Simulation summary

We ran PBEsol on S1 Se1 Sn2 Te2 [P2] and found that its direction-averaged hole mass mh (harmonic mean) is 0.255 m_0 and its median energy of optical excitations is 1.780 eV.
When I1 La2 O4 Yb1 [P4/mmm] is calculated with MACE-MPA-0 (machine-learned potential), the C11 is 120.4 GPa, the C12 is 36.76 GPa, the C13 is 44.41 GPa, the C33 is 106.9 GPa and the C44 is 13.66 GPa.
When Al7 As3 Bi2 P2 [R3m] is calculated with r2SCAN (remark: doubtful: the gap is so narrow that the bands may be crossed or inverted), the calculated direct gap Eg,dir is 0.236 eV.
We ran PBEsol on Cu2ZnSiSe4 [Pmn21] (+1% biaxial strain in the (010) plane) and found that its average volume per atom is 21.0 Å³/atom.
We ran r2SCAN on Ba1 Pb3 S4 [P4/mmm] and found that its direction-averaged hole mass mh (harmonic mean) is 0.187 m_0.
We ran PET-OMAD-S (machine-learned potential) on Pb3Au2Hg2Sb4 [P-3m1] and found that its formation energy is 0.01 eV per atom.
When Ga1 In2 Se2 Te1 [Cm] (-3% uniaxial strain along [100]) is calculated with rev-vdW-DF2, the E_strained − E_unstrained is 4.664 meV/atom and the uniaxial normal stress (compression negative) is -1.617 GPa.
When C20H8N2S4 [P21] (at 4.5 GPa) is calculated with rVV10, the direction-averaged hole mass mh (harmonic mean) is 1.369 m_0.
We ran PBEsol on Ti2Nb4Ni9 [C2/m] and found that its compression modulus is 199 GPa.
We ran r2SCAN on Al1 Ni1 [C2/m] and found that its density of states N(E) averaged over approximately EF ± 0.2 eV is 0.377 states/eV per atom.
We ran r2SCAN on SnVF5 [Immm] (spins ferromagnetic) and found that its average volume per atom is 16.3 Å³/atom.
We ran AM05 on Ag1 Al1 F6 [R-3] (-1% uniaxial strain along [0001]) (remark: doubtful: the average over energy may be far from the value at the Fermi level itself, and can even change the other way) and found that its density of states N(E) averaged over approximately EF ± 0.2 eV is 1.325 states/eV per atom.
We ran r2SCAN on Hf2 N2 Se1 [P63/mmc] (+1.6% biaxial strain in the (0001) plane) and found that its direction-averaged hole mass mh (harmonic mean) is 0.429 m_0, its E_strained − E_unstrained is 8.264 meV/atom and its average in-plane stress (tensile positive) is 5.551 GPa.
When Lu1 O1 Si1 [R-3m] is calculated with LDA, the formation energy is -2.35 eV per atom.
When Ge2 Ru1 Zr2 [P4/mbm] (+1% uniaxial strain along [110]) is calculated with r²SCAN+SOC, the average volume per atom is 17.6 Å³/atom.
When Hg2 S6 Se1 Te1 Zn6 [Imm2] is calculated with HSE06, the cell parameter a is 8.005 Å, the unit-cell edge length b is 8.029 Å, the lattice parameter c is 11.37 Å, the volumetric mass density is 5.419 g/cm3, the average nearest-neighbor distance is 2.397 Å and the smallest first-neighbour distance of tellurium is 2.592 Å.